Calculated properties

Compound	Symmetry	Method	Energy difference ΔE relative to the anatase polymorph [meV/atom]
titanium oxide (TiO$_{2}$)	Pnma	Buckingham (force field)	242.8
α-quartz SiO2	P3221	MACE-MPA-0 (machine-learned potential)	-256.6